Calculated properties

When MgLaAgSi₂ (No. 119) is calculated with DFT-PBEsol, the atomic volume is 19.8 Å^3/atom. When Ba₂HfSe₄ (No. 139) is calculated with SevenNet-l3i5 (machine-learned potential), the atomic volume is 31.7 Å^3/atom. We ran SCAN+rVV10 on Li₂RhO₂F (No. 164) and found that its atomic volume is 8.9 Å^3/atom. We ran DFT (LDA) on Co2SiGe2 (P-3m1) and found that its atomic volume is 12.5 Å^3/atom.